{"compound": "In6Te5S", "space_group": "Cm", "method": "LDA", "remark": "doubtful: it includes the strain energy of another functional's geometry", "energy of mixing from InTe and InS in the R-3m structure [meV/atom]": 10.32}